DFT results

Formula; Symmetry; System; Theory; Remark; dNN(Pb–O) at q = +3 [Å]; Displacement of Pb from the lattice site in charge state +3 [Å]; dNN(Pb–O) at q = +1 [Å]; Displacement of Pb from the lattice site in charge state +1 [Å]
ferroelectric LN; R3c, No. 161; lead on the lithium site; HSE06 hybrid DFT; this charge state isn't settled; 2.09; 0.09; 2.31; 0.43